Simulation summary

PBEsol predicts that a neutral Se vacancy in Cd3SeTe2 in I-4m2 (30-atom cell, from the pure elements) has an energy of formation of 2.8 eV.

PET-OMat-S (machine-learned potential) gives a neutral N vacancy (next to 6 In) in ScInN2 in R-3m (32-atom cell, from the pure elements) an energy of formation of 1.3 eV.

MACE-MPA-0 (machine-learned potential) gives an In$_{\mathrm{Zn}}^{0}$ center in ZnInAlS$_4$ in R3m, #160 (28 atoms per supercell, pure elements as reference) an energy of formation of 0.6 eV.

PBE predicts that a V$_{\mathrm{O}}^{0}$ center (next to 3 Al and 1 Zn) in MgZnAl$_4$O$_8$ in F$\bar{4}$3m, #216 (28 atoms per supercell, pure elements as reference) has an energy of formation of 5.6 eV.

r²SCAN gives a neutral Ti-on-Si antisite in TiSiO4 in Cmmm (24-atom cell, from the pure elements) (remark: doubtful: it includes the strain energy of another functional's geometry) an energy of formation of -1.2 eV.

PBEsol gives a H$_{\mathrm{i}}^{0}$ center in TaWMo in I4mm, #107 (27 atoms per supercell, pure elements as reference) (remark: doubtful) an energy of formation of 0.1 eV.

PBE+D3(BJ) gives a V$_{\mathrm{O}}^{0}$ center (next to 3 Nb) in NbWO$_4$ in P$\bar{6}$m2, #187 (24 atoms per supercell, pure elements as reference) an energy of formation of 4.5 eV.

PBE predicts that a Ti$_{\mathrm{Ta}}^{0}$ center in TiTaSi$_2$ in R$\bar{3}$m, #166 (28 atoms per supercell, pure elements as reference) has an energy of formation of -0.8 eV.

PET-OMat-S (machine-learned potential) gives a V$_{\mathrm{Ru}}^{0}$ center (site 2 of 3) in Ru$_5$Pt in P$\bar{6}$m2, #187 (+1.5% biaxial (0001) strain, 24-atom supercell, Ru-rich conditions) an energy of formation of 3.0 eV.

PET-OMat-S (machine-learned potential) predicts that a V$_{\mathrm{Ti}}^{0}$ center (site 1 of 7) in HfTi$_7$Si$_8$ in Pm, #6 (32 atoms per supercell, pure elements as reference) has an energy of formation of 3.1 eV.

PBE gives a V$_{\mathrm{Al}}^{0}$ center (site 2 of 3) in Al$_3$GaO$_6$ in Cm, #8 (30 atoms per supercell, pure elements as reference) (remark: doubtful: it includes the strain energy of another functional's geometry) an energy of formation of 11.8 eV.

LDA predicts that a V$_{\mathrm{C}}^{0}$ center in Ti$_3$CN$_2$ in P2$_1$/m, #11 (24 atoms per supercell, pure elements as reference) has an energy of formation of 1.1 eV.

MACE-MPA-0 (machine-learned potential) predicts that a V$_{\mathrm{B}}^{0}$ center in neodymium hexaboride in Pm$\bar{3}$m, #221 (28-site supercell, μ_B at the B-rich limit) has an energy of formation of 2.5 eV.

SevenNet-0 (machine-learned potential) gives a V$_{\mathrm{N}}^{0}$ center in hafnium mononitride in P6$_3$/mmc, #194 (36-site supercell, μ_Hf at the Hf-rich limit) an energy of formation of -0.2 eV.

PBEsol gives a V$_{\mathrm{Pb}}^{0}$ center in A15 Nb$_3$Pb (32-site supercell, μ_Pb at the Pb-rich limit) an energy of formation of 3.7 eV.

AM05 gives a neutral Ge interstitial in diamond-cubic Ge in Fd-3m (32-atom cell, from the pure elements) an energy of formation of 3.3 eV.

PBE gives a V$_{\mathrm{Ta}}^{0}$ center (site 2 of 2) in Ta$_3$NbC$_4$ in P$\bar{6}$m2, #187 (32 atoms per supercell, pure elements as reference) an energy of formation of 4.0 eV.

PBE predicts that a V$_{\mathrm{Y}}^{0}$ center in Be$_2$YN$_2$Br in P$\bar{6}$m2, #187 (24 atoms per supercell, pure elements as reference) has an energy of formation of 3.6 eV.

PBEsol gives a neutral O vacancy (site 4 of 4) in Zn3Ta2O8 in C2/c (26-atom cell, from the pure elements) an energy of formation of 5.1 eV.

PBE gives a neutral Ti-on-Ru antisite in TiRuO4 in P-421m (24-atom cell, from the pure elements) an energy of formation of -6.0 eV.

r²SCAN predicts that a V$_{\mathrm{Se}}^{0}$ center (site 1 of 4) in WMo$_3$Se$_8$ in Pmm2, #25 (24 atoms per supercell, pure elements as reference) (remark: doubtful: it includes the strain energy of another functional's geometry) has an energy of formation of 2.9 eV.

LDA predicts that an As$_{\mathrm{Tl}}^{0}$ center in thallium arsenic selenide in R3m, #160 (28 atoms per supercell, pure elements as reference) (remark: doubtful: it includes the strain energy of another functional's geometry) has an energy of formation of 1.7 eV.

LDA predicts that a V$_{\mathrm{As}}^{0}$ center (next to 1 Al and 3 In) in InGa$_2$Al$_2$As$_5$ in Cm, #8 (30 atoms per supercell, pure elements as reference) (remark: doubtful: it includes the strain energy of another functional's geometry) has an energy of formation of 2.3 eV.

PBE predicts that a Mg$_{\mathrm{i}}^{0}$ center in magnesium metal in Fm$\bar{3}$m, #225 (27 atoms per supercell, pure elements as reference) (remark: doubtful: it includes the strain energy of another functional's geometry) has an energy of formation of 2.7 eV.

LAK gives an Y$_{\mathrm{Ta}}^{0}$ center (site 2 of 2) in LaYTa$_2$O$_8$ in C2, #5 (24 atoms per supercell, pure elements as reference) (remark: doubtful: it includes the strain energy of another functional's geometry) an energy of formation of 4.9 eV.

PET-MAD-S 1.6 (machine-learned potential) gives a V$_{\mathrm{In}}^{0}$ center in Zr$_2$InC MAX phase (32 atoms per supercell, pure elements as reference) an energy of formation of 2.6 eV.

PBEsol gives a V$_{\mathrm{Cd}}^{0}$ center in CdZnS$_2$ in R3m, #160 (28 atoms per supercell, pure elements as reference) an energy of formation of 3.6 eV.

rev-vdW-DF2 predicts that a V$_{\mathrm{Si}}^{0}$ center (next to 3 Nb, 9 Si and 2 Zr) in ZrNb$_2$TaSi$_8$ in C222, #21 (36 atoms per supercell, pure elements as reference) (remark: doubtful: it includes the strain energy of another functional's geometry) has an energy of formation of 1.8 eV.

PBEsol gives a V$_{\mathrm{Zr}}^{0}$ center (8-fold site) in HfZr$_2$TiO$_8$ in I$\bar{4}$, #82 (24 atoms per supercell, pure elements as reference) (remark: doubtful: the run may have ended in a false, metastable or unconverged electronic or spin state) an energy of formation of 16.9 eV.

r²SCAN gives a Ni$_{\mathrm{Al}}^{0}$ center (site 2 of 2) in Ni$_3$Al$_4$ in P$\bar{1}$, #2 (35-site supercell, μ_Al at the Al-rich limit) (remark: doubtful: it includes the strain energy of another functional's geometry) an energy of formation of 2.6 eV.

rev-vdW-DF2 predicts that a Te$_{\mathrm{W}}^{0}$ center (next to 6 S) in W$_2$S$_3$Te in P3m1, #156 (24 atoms per supercell, pure elements as reference) has an energy of formation of 5.5 eV.

PBE+D3(BJ) predicts that a neutral Se vacancy (site 1 of 3) in Al2Se3 in Cc (30-atom cell, Al-rich) (remark: doubtful: it includes the strain energy of another functional's geometry) has an energy of formation of 0.8 eV.